Crystal & Case & Method & Average AIM (Bader) charge of Sr [e] & Average AIM (Bader) charge of Hf [e] & Average AIM (Bader) charge of Zr [e] & Average AIM (Bader) charge of O [e] \\
\hline
antipolar Pbca-Hf$_{0.5}$Zr$_{0.5}$O$_2$ with 3.12% of the host cations replaced by strontium and 1.56% of the oxygen sites left vacant to compensate & in-plane cell vectors of the polar phase's (001) plane scaled by -2% biaxial strain, own orientation of lowest energy, one special quasi-random Zr$_{16}$Hf$_{15}$SrO$_{63}$ cell & r2SCAN+rVV10 & 1.60 & 2.72 & 2.68 & -1.36 \\